First-principles data

DFT-r2SCAN predicts that diffusion of the pair of substitutional Sb and a vacancy on Si sites along the (103)[010] symmetric tilt grain boundary in C11b WSi2 (remark: not checked against measurements) has an E$_{seg}$ relative to the same defect in bulk WSi$_2$ (negative = bound) of -1.20 eV.